Simulation summary

Q: What does r2SCAN+rVV10//rev-vdW-DF2 give for the elementary step SiH3N(CH3)2* → SiH2N(CH3)2* + H* on NiSi2(111) (Si termination) with CO pre-adsorbed at 7.8 per nm² (1.15 nm² cell) (remark: the same calculation in rev-vdW-DF2 missed its lab check on clean surfaces' barriers; the layer has a lower arrangement that the search missed; the layer is metastable; it binds differently on the clean surface)?
A: The energy of the transition state less that on the clean surface, both relative to the gas is 0.93 eV.

Q: What does r2SCAN meta-GGA give for interfacial Pd at coincident Cu(111)/Ti(0001) (substituting on the most open Cu site, one solute atom per 0.66 nm², matched at 4:3 surface cells, rotated by 30°, Ti strained by -0.6% and -0.6%) (remark: not checked against measurements; an idealized interface, with no sites tried inside the Ti)?
A: The segregation energy from a substitutional site in bulk Cu (negative if bound) is -0.37 eV.

Task: estimate the r2SCAN meta-GGA result for Sb at the coincidence interface of Cu(111) with Ta-terminated trigonal Ta2N(0001) (one solute atom per 0.72 nm², matched at 13:9 surface cells, rotated by 13.9°, Ta2N strained by -1.2% and -1.2%) (remark: not checked against measurements; an idealized interface, with no sites tried inside the Ta2N).
Answer: segregation energy from a substitutional site in bulk Cu (negative if bound) (most stable site) -0.28 eV

Q: What does GGA-PBEsol give for the band of the Hf-Cl stretch of Cl bonded to Hf (mixed with the In-O stretch of O bonded to Hf and two In; the higher in wavenumber of 2 such; one mode per cell) at the reacting site after the step HfCl4 → HfCl3* + Cl* on bare (111) surface of bixbyite In2O3 (1.8 nm² cell) (remark: the product may have lower forms)?
A: The mean length of the stretching bonds is 2.311 Å.

Task: estimate the HSE06 hybrid DFT result for H_i near the a-La2O3/a-SiO2 interface (3.5 Å into the amorphous SiO2 from interface 2, bonded to 1 O at charge +1, bonded to 1 Si at charge -1, Fermi level at the VBM of amorphous La2O3, against H2 molecules) (remark: one site in one model; includes a wider rearrangement of the stack; not checked against measurements).
Answer: formation energy (charge +1) -2.52 eV

Task: estimate the rev-vdW-DF2//r2SCAN+rVV10 result for the reaction SiH2Cl* + H* → SiH2* + HCl(g) (elimination from an adsorbed fragment; the group's Cl leaves with the other site's H) at two bonded surface atoms (Si-SiH2Cl and C-H) on otherwise H-covered 4H-SiC(11-20) (1.07 nm² cell) (remark: not checked against measurements; the reference surface relaxed to a lower form).
Answer: reaction energy (to the separated products) 2.95 eV, reaction energy (to the adsorbed products, before desorption) 2.75 eV and desorption energy of the gaseous product 0.20 eV

Task: estimate the r2SCAN meta-GGA result for interstitial H adjacent to Ti replacing Hf in baddeleyite-type hafnia (net spin 0 μB at charge -1 and 1 μB at charge -2, in a metastable form at charge -1) (remark: one charge is never the lowest (negative U); the pair isn't bound at some charges; such energies were too low in their lab check).
Answer: vertical emission energy if radiative (electron capture at charge -1) 0.16 eV and vertical photoionization energy (electron release from charge -2) 2.02 eV

Q: What does optB86b-vdW give for a 6-layer stack of BN in Ab Ca Ab Bc Ab Bc stacking (sites lettered from the bottom, anions in capitals) (remark: not checked against measurements)?
A: The spacing between the facing atomic planes of layers 1 and 2 (from the bottom) is 3.255 Å, the spacing between the facing atomic planes of layers 2 and 3 (from the bottom) is 3.247 Å, the spacing between the facing atomic planes of layers 3 and 4 (from the bottom) is 3.248 Å, the spacing between the facing atomic planes of layers 4 and 5 (from the bottom) is 3.246 Å and the spacing between the facing atomic planes of layers 5 and 6 (from the bottom) is 3.255 Å.

Task: estimate the DFT-LDA result for Na and Al co-doped wurtzite ZnO (4.17% and 4.17% of cation sites, respectively) (stress-free, one quasi-random Zn44Na2Al2O48 cell, uniform polarization reversal through the layered hexagonal structure) (remark: the same calculation in r2SCAN+rVV10 missed its lab check; real films switch at far lower fields).
Answer: intrinsic coercive field from the path's steepest slope (forward) 19.6 MV/cm and intrinsic coercive field from the path's steepest slope (backward) 19.4 MV/cm

Q: What does rev-vdW-DF2 give for H2O* → OH* + H* on Mo(321) precovered with 3.0 (CH3)3CN/nm² (1.67 nm² cell) (remark: not checked against measurements; the layer rearranges into a lower form than its reference; the layer has a lower arrangement that the search missed; the search may have missed a lower arrangement of the layer)?
A: The reaction energy (each species adsorbed separately) is -1.73 eV.

Task: estimate the r2SCAN-D4//rev-vdW-DF2 result for solid Zr2(C8H13O3)2(OiPr)6 (C8H13O3 has SMILES CC([O-])=CC(=O)OC(C)(C)C) (molecular crystal, space group P-1, 2 formula units per primitive cell) (remark: the same calculation in rev-vdW-DF2 missed its lab check on differences between like compounds; melting and decomposition are ignored; this method overstates metal-organics' vapor pressures, on average over tenfold; a very soft mode may overstate the entropy and pressure).
Answer: log10 of the vapor pressure in Pa (125 °C) 1.9

Task: estimate the rev-vdW-DF2 result for bond cleavage in Ta(CH3O)5(NH2)* yielding Ta(CH3O)5(NH)* + H* on ε-TaN(10-11) terminated by N atoms (remark: this method puts whole depositions too far uphill).
Answer: reaction energy (each species adsorbed separately) -1.74 eV

Task: estimate the HSE06-D3//r2SCAN+rVV10 result for Pt(MeCp)Me3 adsorbed on Ge(100)-(2×1), with one Cl on each dimer atom (coverage 0.78 per nm², intact) (remark: not checked against measurements).
Answer: adsorption energy (negative if bound) -0.55 eV

Task: estimate the r2SCAN meta-GGA result for Sr replacing Zr adjacent to Ge replacing Zr in baddeleyite (zirconium dioxide) (in its lowest form at each charge) (remark: not checked against measurements).
Answer: lowest principal value of the elastic dipole (positive if it expands the crystal) (charge -2, Fermi level at the valence band top) 1.0 eV, middle principal value of the elastic dipole (positive if it expands the crystal) (charge -2, Fermi level at the valence band top) 9.1 eV and highest principal value of the elastic dipole (positive if it expands the crystal) (charge -2, Fermi level at the valence band top) 23.2 eV

Task: estimate the r2SCAN on HSE06 geometries result for B replacing Al adjacent to B replacing Al in aluminum nitride (charge -1, spin 1/2, about C1 symmetry) (remark: this charge is never the stable one).
Answer: net spin on all the Al atoms 0.27 electrons, net spin on all the B atoms 0.48 electrons and net spin on all the N atoms 0.25 electrons

Q: What does optB88-vdW on rev-vdW-DF2 geometries give for an ordered monolayer of the alcohol C10H5F17O (R-OH → RO* + H*, R = 1H,1H,2H,2H-perfluorodecyl, H* on a surface anion) on bare anatase TiO2(101) slab (2.58 molecules per nm², 1 per cell) (remark: this kind of calculation missed its lab check; such changes were mostly too negative; protons moved, so the layer isn't quite the equation's product)?
A: The change in work function on coating (the step in the vacuum level, with no band bending) is -0.94 eV.